r²SCAN run on Hg4CdS5 [C2] finished: enthalpy of formation = -0.31 eV per atom
r²SCAN run on SnPbBa2O6 [Fm-3m] finished: density ρ = 7.75 g/cm3, cohesive energy per atom = 4.90 eV per atom, total DOS at the Fermi energy = 0.007 per eV per atom